* InGaZnO4 with an amorphous structure, reaction Ga-O + H2 → Ga-H + H-O of one molecule with one Ga-O bond, at one 1.84 Å bond picked for a low product, with the attacked Ga bonded to 4 O, and the leaving O to 2 Ga and 1 Zn at angles of 89° and 96° to the bond, in the product: r²SCAN+rVV10 (remark: a learned potential made the glass; other bonds change too; reducing the cations instead may be far more favourable) distance from the attacked Ga to the leaving O 2.71 Å, distance from the attacked Ga to the molecule's attacking H 1.56 Å, distance from the molecule's attacking H to the transferred H 3.22 Å, distance from the leaving O to the transferred H 0.99 Å